r²SCAN+U predicts that Lu2CuFeO5 in P-6m2 has a net magnetization of 0.00 μB/atom.
r²SCAN+rVV10 gives Al4Ge3SiSe4 in P3m1 a formation energy from the elements of -0.56 eV per atom.